Calculated properties

ωB97M-V//ωB97X-D3(BJ) gives gaseous Sn(OH)(dmap) (name: (1-dimethylamino-2-propoxo)(hydroxo)tin) (remark: the ion is at best metastable) a Sn 5p share of the extra electron's orbital in the rearranged anion of 90 %, a O 2p share of the extra electron's orbital in the rearranged anion of 7 % and a root-mean-square radius of the extra electron's orbital in the rearranged anion of 2.2 Å.
ωB97M-V//ωB97X-D3(BJ) gives gaseous Sn(OH)(Me-amd) (name: (N,N'-dimethylacetamidinato)(hydroxo)tin) a Sn 5p share of the extra electron's orbital in the rearranged anion of 90 %, a O 2p share of the extra electron's orbital in the rearranged anion of 4 % and a root-mean-square radius of the extra electron's orbital in the rearranged anion of 2.2 Å.